Cu2MnSiSe4 (I-42m), biaxially strained by +1.6% in the (001) plane | hybrid DFT (HSE06) | lowest optical phonon at the zone centre (negative if imaginary): 57.81 cm⁻¹
Y3Si2N3O4 (I-4m2) | MACE-MPA-0 (machine-learned potential) | volume: 10.7 Å³ per atom
CsRb3AuI2Cl (Pm) | hybrid DFT (HSE06) | calculated band gap: 3.96 eV
Pt2Cd2SSe3 (R3m) | SevenNet-l3i5 (machine-learned potential) | lowest optical phonon at the zone centre (negative if imaginary): -55.36 cm⁻¹
1T-HfS2 (P-3m1), uniaxial strain ε = +2% along [1-100] | GW (G0W0@HSE06) | calculated band gap: 2.18 eV [experiment: unstrained HfS2 (P-3m1): band gap 1.96 eV]
TeAsCl (P63mc) | HSE06+D3 | calculated band gap: 1.80 eV
La2O2Se (I4/mmm), biaxially strained by +0.5% in the (001) plane | DFT-PBEsol | calculated smallest direct gap: 2.539 eV
Fr4ZnSb2 (R-3m) | PET-MAD-S 1.6 (machine-learned potential) (remark: without LO-TO splitting) | highest zone-center phonon frequency: 299 cm⁻¹